Computed values

According to DFT-r2SCAN, an O vacancy with added 2 H near the interface of HfO2 on Ge(001) (0.4 Å into the amorphous HfO2 from interface 1, the upper (001) face of Ge against HfO2) (remark: one site in one model; one charge is only metastable; the passivant doesn't stay bonded at the defect; an unsure charge correction; the same calculation in HSE06 missed its lab check) has a thermodynamic transition level ε(+3/+2) relative to the Ge valence band maximum of -0.44 eV.